Within HSE06 hybrid DFT, a Ga-on-B substitution in CaB2SiO6 in R-3 (with 25% gallium) is found to have a calculated maximum gap around the Fermi energy of 6.085 eV and a calculated energy of the lowest unoccupied state relative to the highest occupied state of 6.085 eV.